Simulation summary

Task: estimate the DFT (PBEsol) result for Va_Nb (q = 0) (5-fold site) in Nb₃MoCN₂ [I4mm] (35-atom supercell).
Answer: near-Fermi-level density of states (DOS, window half-width ≈ 0.4 eV) 0.508 states/eV per atom

Task: estimate the DFT-LDA result for Sn_Nb (14-fold site) in TiNb₂Mo₄ [Cm] (1 out of 8).
Answer: near-Fermi-level density of states (DOS, window half-width ≈ 0.4 eV) 0.789 states/eV per atom

Task: estimate the WC result for As_S in a sheet of TaS₂ (in-plane εxx = εyy = +1%, 1/24 substitution) (remark: doubtful).
Answer: near-Fermi-level density of states (DOS, window half-width ≈ 0.4 eV) 0.608 states/eV per atom

Q: What does r2SCAN+D3(BJ) give for Br_Te (site 1 of 3) in MoVSeTe₃ [P3m1] (1 out of 12) (remark: doubtful: the average over energy may be far from the value at the Fermi level itself, and can even change the other way)?
A: The near-Fermi-level density of states (DOS, window half-width ≈ 0.4 eV) is 0.469 states/eV per atom.

Task: estimate the DFT (PBEsol) result for Sc substituting for V in a sheet of V2CO2 (1 in 8).
Answer: near-Fermi-level density of states (DOS, window half-width ≈ 0.4 eV) 0.552 states/eV per atom, spin polarization ratio near the Fermi energy 26.33 %, net spin magnetic moment per cell 2.637 μ_B and largest atomic spin magnetic moment 0.519 μ_B

Task: estimate the optB88-vdW result for P substituting for S (next to 2 Sn and 1 Ta) in TaSnS2Se2 [Pm] (1 in 8).
Answer: near-Fermi-level density of states (DOS, window half-width ≈ 0.4 eV) 0.299 states/eV per atom

Task: estimate the PW91 result for TiN.
Answer: near-Fermi-level density of states (DOS, window half-width ≈ 0.4 eV) 0.416 states/eV per atom

Task: estimate the DFT (r2SCAN) result for ordered LiMg₀.₇₅Cd₀.₂₅ [R3̄m].
Answer: near-Fermi-level density of states (DOS, window half-width ≈ 0.4 eV) 0.358 states/eV per atom

Q: What does DFT (PBE) give for HfTi₃Si₃Ge [Pm]?
A: The near-Fermi-level density of states (DOS, window half-width ≈ 0.4 eV) is 0.407 states/eV per atom.

Task: estimate the DFT-LDA result for NbWS4 [P-6m2].
Answer: near-Fermi-level density of states (DOS, window half-width ≈ 0.4 eV) 0.363 states/eV per atom

Q: What does DFT (PBE) give for Mg_Na in Na₂Ti₂Sb₂O [I4/mmm] (25% Mg doping)?
A: The near-Fermi-level density of states (DOS, window half-width ≈ 0.4 eV) is 0.500 states/eV per atom.

Q: What does DFT (PBE) give for Nb3TaAl8 [Cm]?
A: The near-Fermi-level density of states (DOS, window half-width ≈ 0.4 eV) is 0.426 states/eV per atom.

Task: estimate the DFT (PBEsol) result for Pt_Ni in L10 NiFe (25% Pt-doped, under +0.75% (001) epitaxial strain).
Answer: near-Fermi-level density of states (DOS, window half-width ≈ 0.4 eV) 0.799 states/eV per atom, spin polarization ratio near the Fermi energy -28.98 %, net spin magnetic moment per cell 12.76 μ_B and largest atomic spin magnetic moment 2.625 μ_B

Q: What does DFT (PBE) give for Oᵢ (q = 0) in rutile MoO₂ [P4₂/mnm] (24-atom supercell) (remark: doubtful)?
A: The near-Fermi-level density of states (DOS, window half-width ≈ 0.4 eV) is 0.525 states/eV per atom, the spin polarization ratio near the Fermi energy is 5.36 %, the net spin magnetic moment per cell is 0.990 μ_B and the largest atomic spin magnetic moment is 0.635 μ_B.

Task: estimate the DFT (PBEsol) result for YAlIn2 [P4/mmm].
Answer: near-Fermi-level density of states (DOS, window half-width ≈ 0.4 eV) 0.417 states/eV per atom

Q: What does DFT (PBEsol) give for As substituting for Si (next to 6 Pt and 2 Si) in Pt8Ge3Si5 [Cm] (6.67% As)?
A: The near-Fermi-level density of states (DOS, window half-width ≈ 0.4 eV) is 0.266 states/eV per atom.